1. the aqueous cleavage of the Ge-O bond of Ge(OH)3-OH by HF with H3O⁺, 3 further explicit waters, etchant at 1 mol/L, its parts already together, associative path: PBE0-D3(BJ)/SMD//B3LYP-D4 (remark: this method missed its lab check) reactant-complex free energy at 25 °C, referenced to the free reactants 18.4 kJ/mol, Gibbs free energy of the first transition state (Ge-F bond formation and H transfer) relative to the separated reactants at 25 °C 38.1 kJ/mol, Gibbs free energy of the first intermediate (adduct) relative to the separated reactants at 25 °C 30.0 kJ/mol, free energy of intermediate 2 (an adduct) with respect to the isolated reactants at 25 °C 12.0 kJ/mol, Gibbs free energy of the third intermediate (adduct) relative to the separated reactants at 25 °C 5.0 kJ/mol, ΔG(TS3, Ge–O cleavage) vs. separated reactants at 25 °C 19.4 kJ/mol
2. aqueous Si-O scission with NH3 as the etching species (Si(OSiH3)3-OH cluster for SiO2), 3 additional explicit water molecules, 1 M etchant, associative mechanism: PBE0-D3(BJ)/SMD//B3LYP-D4 (remark: this method missed its lab check) reactant-complex free energy at 25 °C, referenced to the free reactants 6.4 kJ/mol, free energy of the Si–N bond-forming transition state TS1 relative to the isolated reactants at 25 °C 58.9 kJ/mol, Gibbs free energy of the first intermediate (adduct) relative to the separated reactants at 25 °C 47.1 kJ/mol, relative free energy of TS2 at 25 °C (Si-O bond formation, separated reactants taken as zero) 87.7 kJ/mol, free energy of intermediate 2 (an adduct) with respect to the isolated reactants at 25 °C 81.9 kJ/mol, relative free energy of TS3 (3 H transfers, 25 °C, isolated reactants = 0) 100.6 kJ/mol
3. Ge-Ge bond oxidation by HO2⁻ in water (Ge cluster model GeH(GeH3)F-GeH3), stepwise oxidation mechanism, 3 additional explicit waters, etchant concentration 1 mol/L: ωB97M-V/SMD//B3LYP-D4 (remark: this method missed its lab check) reactant-complex free energy at 25 °C, referenced to the free reactants 21.0 kJ/mol, relative Gibbs energy of the intermediate adduct (25 °C, separated reactants taken as zero) -13.2 kJ/mol, free energy of the second transition state (formation of the Ge-O bond with cleavage of the Ge-Ge and O-O bonds) with respect to the isolated reactants at 25 °C 76.1 kJ/mol, G(product complex) − G(separated reactants) at 25 °C -379.7 kJ/mol
4. hydrolysis of Si(OH)3–NHCH3 (a cluster mimicking SiCN) at the Si–N bond promoted by H3PO4(aq), 3 additional explicit water molecules, 1 M etchant, associative mechanism: PBE0-D3(BJ)/SMD//B3LYP-D4 (remark: this method missed its lab check) reactant-complex free energy at 25 °C, referenced to the free reactants -23.4 kJ/mol, free energy of the Si–O bond-forming transition state TS1 relative to the isolated reactants at 25 °C -0.2 kJ/mol, Gibbs free energy of the first intermediate (adduct) relative to the separated reactants at 25 °C -16.6 kJ/mol, free energy of intermediate 2 (an adduct) with respect to the isolated reactants at 25 °C -20.5 kJ/mol, ΔG(TS3, Si–N cleavage) vs. separated reactants at 25 °C 0.8 kJ/mol, G(product complex) − G(separated reactants) at 25 °C -89.0 kJ/mol
5. SiGe cluster model GeH2(SiH3)-H undergoing Ge-H oxidation by aqueous HO2⁻, 3 extra explicit waters, c(etchant) = 1 mol/L, oxidation in one step: ωB97M-V/C-PCM//B3LYP-D4 (remark: this method missed its lab check) reactant-complex free energy at 25 °C, referenced to the free reactants 37.2 kJ/mol, G(product complex) − G(separated reactants) at 25 °C -332.7 kJ/mol
6. nucleophilic attack by F⁻(aq) on the SiON model cluster Si(OSiH3)2(NH2)-NHSiH3 with rupture of the Si–N bond, 3 additional explicit water molecules, 1 M etchant, associative mechanism: r2SCAN-D4/SMD//B3LYP-D4 (remark: this method missed its lab check) reactant-complex free energy at 25 °C, referenced to the free reactants 26.7 kJ/mol, free energy of the Si–F bond-forming transition state TS1 relative to the isolated reactants at 25 °C 36.4 kJ/mol, Gibbs free energy of the first intermediate (adduct) relative to the separated reactants at 25 °C 19.1 kJ/mol, Gibbs free energy of the second transition state (H transfer) relative to the separated reactants at 25 °C 34.1 kJ/mol, free energy of intermediate 2 (an adduct) with respect to the isolated reactants at 25 °C 29.2 kJ/mol, Gibbs free energy change from the separate reactants to transition state 3 (forming the Si–O bond and transferring H) at 25 °C 73.0 kJ/mol
7. the aqueous cleavage of the Si-C bond of Si(OH)3-CH2SiH3 (a cluster model of SiC or SiCO) by OH⁻, 4 further explicit waters, etchant at 1 mol/L, associative path: r2SCAN-D4/SMD//B3LYP-D4 (remark: this method missed its lab check) reactant-complex free energy at 25 °C, referenced to the free reactants -18.5 kJ/mol, Gibbs free energy of the first transition state (Si-O bond formation and H transfer) relative to the separated reactants at 25 °C 47.2 kJ/mol, relative Gibbs energy of the intermediate adduct (25 °C, separated reactants taken as zero) 27.1 kJ/mol, Gibbs free energy of TS2 (Si–C bond cleavage with H transfer) relative to the separated reactants at 25 °C 88.5 kJ/mol, G(product complex) − G(separated reactants) at 25 °C -92.0 kJ/mol
8. aqueous cleavage of the Sn-O bond of Sn(OH)3-OIn(OH)2(H2O) (a cluster model of an oxide of In, Ga, Zn or Sn, such as IGZO or ITO) by water, hydrolytic cleavage in neat water with 3 additional explicit waters: LC-ωPBE-D3(BJ)/SMD//B3LYP-D4 (remark: this method missed its lab check; includes the metal's uptake of water; the metal may hold too few waters; forms with a further bridge, which can be much lower, were left out) reactant-complex free energy at 25 °C, referenced to the free reactants -91.6 kJ/mol, Gibbs free energy of activation for Sn–O bond cleavage at 25 °C relative to the separated reactants -41.4 kJ/mol, G(product complex) − G(separated reactants) at 25 °C -44.8 kJ/mol
9. hydrolysis of the Si-H bond of Si(GeH3)2(OH)-H (SiGe cluster model) in water, associative pathway in pure water, 3 extra explicit H2O: r2SCAN-D4/SMD//B3LYP-D4 (remark: this method missed its lab check) reactant-complex free energy at 25 °C, referenced to the free reactants 7.6 kJ/mol, relative Gibbs energy of the intermediate adduct (25 °C, separated reactants taken as zero) 77.6 kJ/mol, ΔG(TS2, Si–H cleavage + H transfer) vs. separated reactants at 25 °C 81.9 kJ/mol, G(product complex) − G(separated reactants) at 25 °C -66.3 kJ/mol
10. HF2⁻-mediated Ga–N bond breaking in aqueous [Ga(OH)3–NH2]⁻ (cluster model for GaN under alkaline conditions), microsolvated by 3 extra waters, 1 mol/L etchant, metal binds the entering ligand first: ωB97M-V/C-PCM//B3LYP-D4 (remark: this method missed its lab check; continuum solvation is poor at so high a charge; includes the metal's uptake of water; the metal may hold too few waters) reactant-complex free energy at 25 °C, referenced to the free reactants -22.0 kJ/mol, free energy of the Ga–F bond-forming transition state TS1 relative to the isolated reactants at 25 °C -11.7 kJ/mol, free energy at 25 °C of the intermediate with the bond unbroken and a new non-aqua ligand on the metal centre, relative to the isolated reactants -39.7 kJ/mol, ΔG_TS2 relative to the free reactants (Ga-N breaking, T = 25 °C) -28.7 kJ/mol, G(product complex) − G(separated reactants) at 25 °C -37.2 kJ/mol
11. aqueous cleavage of the Si-F bond of Si(OSiH3)(OH)2-F (a cluster model of fluorinated SiO2) by acid hydrolysis with H3O⁺, 3 additional explicit water molecules, 1 M etchant, associative mechanism: ωB97M-V/C-PCM//B3LYP-D4 (remark: this method missed its lab check; probably too high, as the hydronium must stay beside the bond) reactant-complex free energy at 25 °C, referenced to the free reactants 41.8 kJ/mol, free energy of the Si–O bond-forming transition state TS1 relative to the isolated reactants at 25 °C 75.6 kJ/mol, Gibbs free energy of the first intermediate (adduct) relative to the separated reactants at 25 °C 72.1 kJ/mol, Gibbs free energy of the second transition state (H transfer) relative to the separated reactants at 25 °C 101.5 kJ/mol, free energy of intermediate 2 (an adduct) with respect to the isolated reactants at 25 °C 96.0 kJ/mol, TS3 free energy vs. free reactants (H transfer with Si-F bond rupture, 25 °C) 114.0 kJ/mol
12. OH⁻-mediated Ga–O bond cleavage in the Ga(OH)2(H2O)-OSi(OH)3 cluster model of gallium silicate in aqueous solution, 3 additional explicit water molecules, 1 M etchant, hydrolysis: r2SCAN-D4/SMD//B3LYP-D4 (remark: this method missed its lab check; includes the metal's uptake of water; the metal may hold too few waters; forms with a further bridge, which can be much lower, were left out) reactant-complex free energy at 25 °C, referenced to the free reactants -77.8 kJ/mol, Gibbs energy of the transition state relative to the separated reactants (Ga-O breaks and 2 H transfers, 25 °C) -28.6 kJ/mol, G(product complex) − G(separated reactants) at 25 °C -63.5 kJ/mol